Calculated properties

- Ba$_3$Bi$_4$O$_{12}$ (Im$\bar{3}$m, No. 229): r²SCAN formation enthalpy -1.74 eV atom⁻¹
- Cs$_2$Pt$_3$Se$_4$ (Fmmm, No. 69): r²SCAN+rVV10 formation enthalpy -0.81 eV atom⁻¹